amorphous phase of In-Ga-Zn-O with 3:1:1 cation stoichiometry, O atom (bonded to 2 In and 1 Zn; 3.11 Å from the defect) at interstitial H (charge -1; as H on metal; nearest metals In at 1.9 Å, In at 2.0 Å, In at 2.7 Å, Zn at 2.9 Å and In at 3.2 Å) | HSE06 on r2SCAN geometries (remark: such values missed their lab check; a learned potential made the glass; usually not the lowest form at this charge; includes a lasting rearrangement of the glass) | quadrupole coupling C_Q of ¹⁷O: 5.33 MHz